{"compound": "Al2CrO4", "space_group": "Imma", "method": "r2SCAN", "formation energy [eV/atom]": -2.76}
{"compound": "La₅CoSi₄", "space_group": "P-1, no. 2", "method": "r2SCAN", "largest atomic moment [μB]": 1.45, "magnetisation [T]": 0.00, "size of the spin polarisation at Fermi level [%]": 0.0, "lead of parallel spins over the best other order [meV per magnetic atom]": -45}
{"compound": "Li₇Si₂O₆(AsO₄)", "space_group": "C2, no. 5", "method": "HSE06", "computed band gap [eV]": 6.63}
{"compound": "EuPtN", "space_group": "P4₂/mmc, no. 131", "method": "the free ion's multiplets", "free f ion's effective moment at 300 K [μB]": 7.9}
{"compound": "ordered Cs₀.₇₅Li₀.₂₅Pb", "space_group": "Cmcm, no. 63", "method": "r2SCAN", "volume [Å³/atom]": 43.1}
{"compound": "strontium hexafluorosilicate", "space_group": "I4/m, no. 87", "method": "PBE", "magnetic moment [μB/atom]": 0.00}
{"compound": "LaCu₆Si₂", "space_group": "Cmcm, no. 63", "system": "without spin polarization", "method": "r2SCAN", "formation energy [eV/atom]": -0.23}
{"compound": "Cs2Hg3Sn2", "space_group": "P-43m", "method": "PBE", "magnetic moment [μB/atom]": 0.00}
{"compound": "Pt₂InSn", "space_group": "P-6m2, no. 187", "method": "r2SCAN", "formation energy [eV/atom]": -0.62}
{"compound": "Ba₂ScOsO₆", "space_group": "Cmcm, no. 63", "method": "r2SCAN", "formation energy [eV/atom]": -2.77}
{"compound": "TiMoSn", "space_group": "P6₃/mmc, no. 194", "method": "r2SCAN", "formation energy [eV/atom]": 0.04}
{"compound": "GdV(BO3)2", "space_group": "R-3", "method": "r2SCAN", "largest atomic moment [μB]": 6.87, "magnetisation [T]": 0.00, "lead of parallel spins over the best other order [meV per magnetic atom]": -1}